Computed values

DD-RSH-CAM gives a vacancy on the oxygen sublattice in AlGaO3 (#155) (at (0.71, 0, 0.5) on a 9e lattice site) (remark: further charges may be stable) a (0/2+) CTL above the VBM of 4.36 eV, a (0/2+) CTL below the CBM of 3.32 eV, a (1-/0) CTL above the VBM of 7.30 eV, a (1-/0) CTL below the CBM of 0.38 eV, a (2-/1-) CTL above the VBM of 7.34 eV and a (2-/1-) CTL below the CBM of 0.33 eV.
r2SCAN with HSE06 band edges gives interstitial H in Ba2Ga6O11 (Pnnm) a (1-/1+) CTL above the VBM of 3.47 eV and a (1-/1+) CTL below the CBM of 1.07 eV.
HSE06 hybrid DFT gives Al on Mg's site in MgNH (P6/m) (site 6k at 0.13 0.72 0.5) a (0/1+) CTL above the VBM of 3.39 eV and a (0/1+) CTL below the CBM of 0.12 eV.
r2SCAN+rVV10 with HSE06 band edges predicts that a bromine atom occupying a selenium lattice site in hafnium triselenide (#11) (at (0.74, 0.25, 0.45) on a 2e lattice site) has a (0/1+) CTL above the VBM of 0.90 eV and a (0/1+) CTL below the CBM of 0.04 eV.
HSE06 hybrid DFT gives Se on Cd's site in CdZn7Se8 (F-43m) (remark: further charges may be stable) a (1+/2+) CTL above the VBM of 0.32 eV, a (1+/2+) CTL below the CBM of 1.90 eV, a (0/1+) CTL above the VBM of 0.71 eV, a (0/1+) CTL below the CBM of 1.51 eV, a (2-/0) CTL above the VBM of 1.93 eV and a (2-/0) CTL below the CBM of 0.29 eV.
HSE06 hybrid DFT gives a nitrogen atom occupying an oxygen lattice site in In2O16Rb2Te6 (#2) (2i position, fractional coordinates 0.23, 0.57, 0.73) a (2+/3+) CTL above the VBM of 0.69 eV and a (2+/3+) CTL below the CBM of 3.61 eV.
r2SCAN+rVV10 with HSE06 band edges predicts that a vacancy on the indium sublattice in BiInS3 (#62) (remark: further charges may be stable) has a (1+/3+) CTL above the VBM of 0.67 eV, a (1+/3+) CTL below the CBM of 1.51 eV, a (3-/1+) CTL above the VBM of 1.30 eV and a (3-/1+) CTL below the CBM of 0.88 eV.
HSE06 hybrid DFT gives Si on N's site in CsLiCN2 (P2/c) (remark: further charges may be stable) a (1-/0) CTL above the VBM of 2.30 eV and a (1-/0) CTL below the CBM of 1.72 eV.
HSE06 hybrid DFT predicts that a nitrogen atom occupying an oxygen lattice site in RbOH·H2O (#36) (Wyckoff position 4a (0, 0.47, 0.1)) has a (0/1+) CTL above the VBM of 1.63 eV, a (0/1+) CTL below the CBM of 4.51 eV, a (1-/0) CTL above the VBM of 2.27 eV and a (1-/0) CTL below the CBM of 3.87 eV.
HSE06 hybrid DFT gives a lithium atom occupying a magnesium lattice site in hexagonal magnesium boronitride (4f position, fractional coordinates 1/3, 2/3, 0.12) (remark: further charges may be stable) a (1-/0) CTL above the VBM of 0.76 eV and a (1-/0) CTL below the CBM of 1.78 eV.
HSE06 hybrid DFT predicts that Co on W's site in Rb2WO4 (C2/m) has a (0/1+) CTL above the VBM of 0.81 eV, a (0/1+) CTL below the CBM of 5.36 eV, a (1-/0) CTL above the VBM of 2.91 eV, a (1-/0) CTL below the CBM of 3.27 eV, a (2-/1-) CTL above the VBM of 4.25 eV and a (2-/1-) CTL below the CBM of 1.92 eV.
HSE06 hybrid DFT predicts that a nitrogen atom occupying a tellurium lattice site in AsSiTe3 (#148) has a (1-/0) CTL above the VBM of 0.00 eV and a (1-/0) CTL below the CBM of 1.03 eV.